Calculated properties

We ran r²SCAN+D3(BJ) on ordered WSe0.5Te1.5 in Pm (remark: doubtful) and found that its lattice parameter c is 14.03 Å.

When a 2D slab of InSbSeTe2 (+6% in-plane biaxial strain) is calculated with revPBE (remark: doubtful), the electron affinity is 5.23 eV.

When NbZr2O6 in P-3m1 (biaxially strained by +3.6% in the (0001) plane) is calculated with r2SCAN, the E_strained − E_unstrained is 23.34 meV/atom and the mean biaxial stress (tension positive) is 9.511 GPa.

When Hg2Cd4Se3Te3 in P3m1 is calculated with r²SCAN+D3(BJ) (remark: doubtful), the modulus of rigidity (Hill average) is 11.90 GPa, the aggregate Young's modulus Y (VRH) is 32.90 GPa, the single-crystal elastic constant C11 is 62.20 GPa, the single-crystal elastic constant C12 is 43.21 GPa, the single-crystal elastic constant C13 is 33.35 GPa and the single-crystal elastic constant C33 is 76.08 GPa.

When a 2D slab of ordered InSe0.5S0.5 (uniaxial strain of +1% in the sheet plane, transverse to the shortest primitive vector) is calculated with PBE0@PBE, the calculated electronic band gap is 3.19 eV.

We ran rev-vdW-DF2 on PdWS2Se2 in P2/m and found that its average Pd-site bond length (6 nearest neighbors) is 2.532 Å.

When beta-Zn2V2O7 in C2/m (-3.6% uniaxial strain along [100]) is calculated with GW (G0W0@PBE), the calculated electronic band gap is 3.51 eV.

When LiAgSe in P4/nmm (+1% biaxial strain in the (001) plane) is calculated with PBE0, the calculated electronic band gap is 1.79 eV.

We ran PBE+D3 on ordered Ga0.5Al0.5P in P-4m2 and found that its m_e* is 0.45 mₑ.

When SnPb3S4 in Cmmm (at 6 GPa) is calculated with HSE06 (remark: doubtful: the step to a band edge, which was taken from another method's bands, may not hold here), the calculated electronic band gap is 0.00 eV.

We ran PBE on RuPtPdNi in Pmmm (+1.5% shear strain between [001] and [010]) and found that its density of electronic states g(E) within roughly 0.2 eV on either side of the Fermi level is 1.500 states/eV per atom.

When NaCl-type HgS is calculated with PBE+D3(BJ), the formation enthalpy is -0.13 eV/atom. Experiment gives HgS (P3121) a formation enthalpy of -58.2 kJ/mol (298 K, red form).

We ran PBE+D3(BJ) on InGa5PAs5 in Cm (biaxially strained by -1.5% in the (010) plane) and found that its E_strained − E_unstrained is 4.890 meV/atom and its mean biaxial stress (tension positive) is -2.200 GPa.

When FeNiB2 in Amm2 (-2.4% uniaxial strain parallel to [010]) is calculated with LDA, the average volume per atom is 7.5 A^3/atom.

We ran r²SCAN+rVV10 on WSe2 in P63/mmc (using the WS2 cell parameters) and found that its modulus of rigidity (Hill average) is 72.14 GPa, its aggregate Young's modulus Y (VRH) is 178.1 GPa, its single-crystal elastic constant C11 is 293.6 GPa, its single-crystal elastic constant C12 is 66.53 GPa and its single-crystal elastic constant C13 is 46.16 GPa. When WSe2 (P63/mmc) is measured, the Young's modulus is 258.6 GPa (monolayer).

When Ta3NbC2 in Pm is calculated with MACE-MPA-0 (machine-learned potential), the relative energy vs. P2/m ordering is -1.959 meV/atom.